BaPb₂Ti₂O₇ (space group R32) was studied in r2SCAN, where its EFG tensor eigenvalue V_zz for Ti equals 3.11 ×10²¹ V/m², its EFG asymmetry parameter η at the Ti site equals 0.00, its magnitude of the Ti quadrupole coupling constant equals 18.6 MHz and its Ti NQR frequency ν_NQR (highest line) equals 3.98 MHz.